Computed values

PET-OMat-S (machine-learned potential) predicts that Ta8Si [I4/mmm, #139] (remark: without LO-TO splitting) has a maximum zone-center phonon frequency (no LO-TO splitting) of 287 cm^-1.

MACE-MPA-0 (machine-learned potential) gives LaRhSi2 [Cmcm, #63] (remark: without LO-TO splitting) a maximum zone-center phonon frequency (no LO-TO splitting) of 338 cm^-1.

PET-MAD-S 1.6 (machine-learned potential) predicts that BeAu2F4 [I-42m, #121] (remark: without LO-TO splitting) has a maximum zone-center phonon frequency (no LO-TO splitting) of 789 cm^-1.

DFT-PBEsol predicts that Y2ScAlO6 [C2/m, #12] (remark: without LO-TO splitting) has a maximum zone-center phonon frequency (no LO-TO splitting) of 724 cm^-1.

DFT-PBEsol predicts that MnFe5Ni6 [Cmmm, #65] (remark: without LO-TO splitting) has a maximum zone-center phonon frequency (no LO-TO splitting) of 304 cm^-1.

rVV10 gives monoclinic carbon tetrabromide (at 2 GPa) (remark: without LO-TO splitting) a maximum zone-center phonon frequency (no LO-TO splitting) of 611 cm^-1.

r²SCAN+D3(BJ) predicts that C6Cl2N2S4 [P21/c, #14] (at 2 GPa) (remark: without LO-TO splitting) has a maximum zone-center phonon frequency (no LO-TO splitting) of 1574 cm^-1.

MACE-MPA-0 (machine-learned potential) gives Li2ZnSnS4 [P-42c, #112] (remark: without LO-TO splitting) a maximum zone-center phonon frequency (no LO-TO splitting) of 396 cm^-1.

MACE-MPA-0 (machine-learned potential) gives SrCuMg2F8 [Cmmm] (remark: without LO-TO splitting) a maximum zone-center phonon frequency (no LO-TO splitting) of 459 cm^-1.

PET-OMat-S (machine-learned potential) gives Y2SnTe4 [Cm, #8] (remark: without LO-TO splitting) a maximum zone-center phonon frequency (no LO-TO splitting) of 172 cm^-1.

DFT (r2SCAN) gives Fe2RhCo2NiGa2 [P-4m2, #115] (remark: without LO-TO splitting) a maximum zone-center phonon frequency (no LO-TO splitting) of 282 cm^-1.

SevenNet-l3i5 (machine-learned potential) gives Co7Ni3 [C2/m] (remark: without LO-TO splitting) a maximum zone-center phonon frequency (no LO-TO splitting) of 284 cm^-1.

MACE-MPA-0 (machine-learned potential) predicts that Nb2Ir2In [P4/mbm, #127] (remark: without LO-TO splitting) has a maximum zone-center phonon frequency (no LO-TO splitting) of 212 cm^-1.

DFT-PBEsol predicts that Ag7Cu [Cmmm, #65] (remark: without LO-TO splitting) has a maximum zone-center phonon frequency (no LO-TO splitting) of 184 cm^-1.

SevenNet-0 (machine-learned potential) gives AuCuHgSnTe4 [I-4, #82] (remark: without LO-TO splitting) a maximum zone-center phonon frequency (no LO-TO splitting) of 154 cm^-1.

MACE-MPA-0 (machine-learned potential) predicts that Mg2Y2MnS6 [C2/m, #12] (remark: without LO-TO splitting) has a maximum zone-center phonon frequency (no LO-TO splitting) of 300 cm^-1.

PET-OMat-S (machine-learned potential) predicts that Rb3MnH6 [Fm-3m, #225] (remark: without LO-TO splitting) has a maximum zone-center phonon frequency (no LO-TO splitting) of 1645 cm^-1.

MACE-MPA-0+D3(BJ) (machine-learned potential) predicts that SrZrP2O8 [P-3m1, #164] (remark: without LO-TO splitting) has a maximum zone-center phonon frequency (no LO-TO splitting) of 1139 cm^-1.

PET-OMat-S (machine-learned potential) gives ordered Cd0.25Hg0.25Zn0.5Te [Cm, #8] (remark: without LO-TO splitting) a maximum zone-center phonon frequency (no LO-TO splitting) of 163 cm^-1.

DFT-PBEsol gives Cs2KInCl4 [Cm, #8] (remark: without LO-TO splitting) a maximum zone-center phonon frequency (no LO-TO splitting) of 147 cm^-1.

DFT (r2SCAN) predicts that YAgCd [C2/m, #12] (remark: doubtful: it relaxed to a cell whose proportions differ from the given one's by over 8%; without LO-TO splitting) has a maximum zone-center phonon frequency (no LO-TO splitting) of 165 cm^-1.

MACE-MPA-0 (machine-learned potential) gives NiAgRu3 [Cm] (remark: without LO-TO splitting) a maximum zone-center phonon frequency (no LO-TO splitting) of 194 cm^-1.

DFT-PBEsol gives CoNi7 [Fm-3m, #225] (remark: without LO-TO splitting) a maximum zone-center phonon frequency (no LO-TO splitting) of 311 cm^-1.

MACE-MPA-0 (machine-learned potential) predicts that FePt4Pd3 [I4/mmm] (remark: without LO-TO splitting) has a maximum zone-center phonon frequency (no LO-TO splitting) of 209 cm^-1.

DFT-PBEsol gives CsLaS2 [R-3m, #166] (+1.6% biaxial strain in the (11-20) plane, other dimensions held) (remark: without LO-TO splitting) a maximum zone-center phonon frequency (no LO-TO splitting) of 231 cm^-1.

rVV10 predicts that ordered SnSe1.25S0.75 [Pm, #6] (remark: without LO-TO splitting) has a maximum zone-center phonon frequency (no LO-TO splitting) of 286 cm^-1.

MACE-MPA-0 (machine-learned potential) gives BaSc2Se4O12 [P-1] (remark: without LO-TO splitting) a maximum zone-center phonon frequency (no LO-TO splitting) of 824 cm^-1.

DFT-PBEsol predicts that PbBi2O6 [P-31m] (remark: without LO-TO splitting) has a maximum zone-center phonon frequency (no LO-TO splitting) of 534 cm^-1.

EAM (force field) gives Co7Au [Fm-3m, #225] (remark: without LO-TO splitting) a maximum zone-center phonon frequency (no LO-TO splitting) of 282 cm^-1.

PET-OMat-S (machine-learned potential) predicts that Pb4GeS4Se [R3m] (remark: without LO-TO splitting) has a maximum zone-center phonon frequency (no LO-TO splitting) of 235 cm^-1.

hybrid DFT (HSE06) predicts that V3NiN [Pm-3m, #221] (remark: without LO-TO splitting) has a maximum zone-center phonon frequency (no LO-TO splitting) of 812 cm^-1.

DFT-PBEsol predicts that MgRhCo2C [P4/mmm, #123] (remark: without LO-TO splitting) has a maximum zone-center phonon frequency (no LO-TO splitting) of 590 cm^-1.